Calculated properties

BeGe4Te5 (P3m1, #156) / DD-RSH-CAM with spin-orbit coupling / calculated minimum direct energy gap less the fundamental gap with the dielectric-dependent range-separated hybrid DD-RSH-CAM 0.16 eV
TaScO4 (I-4m2, #119) / DD-RSH-CAM with spin-orbit coupling / calculated minimum direct energy gap less the fundamental gap with the dielectric-dependent range-separated hybrid DD-RSH-CAM 0.27 eV
calcite-type AlBO3 / DD-RSH-CAM / calculated minimum direct energy gap less the fundamental gap with the dielectric-dependent range-separated hybrid DD-RSH-CAM 0.08 eV
LiGa3As2Se2 (P-4m2) / DD-RSH-CAM with spin-orbit coupling / calculated minimum direct energy gap less the fundamental gap with the dielectric-dependent range-separated hybrid DD-RSH-CAM 0.00 eV
ordered BeSe0.5S0.5 (P-4m2, #115) / DD-RSH-CAM with spin-orbit coupling / calculated minimum direct energy gap less the fundamental gap with the dielectric-dependent range-separated hybrid DD-RSH-CAM 0.18 eV
ordered GaSb0.25As0.75 (P-43m, #215) / DD-RSH-CAM with spin-orbit coupling / calculated minimum direct energy gap less the fundamental gap with the dielectric-dependent range-separated hybrid DD-RSH-CAM 0.00 eV
Cu2InAlSeS3 (P1) / DD-RSH-CAM with spin-orbit coupling / calculated minimum direct energy gap less the fundamental gap with the dielectric-dependent range-separated hybrid DD-RSH-CAM 0.00 eV
Al7O3N5 (R3m, #160) / DD-RSH-CAM / calculated minimum direct energy gap less the fundamental gap with the dielectric-dependent range-separated hybrid DD-RSH-CAM 0.04 eV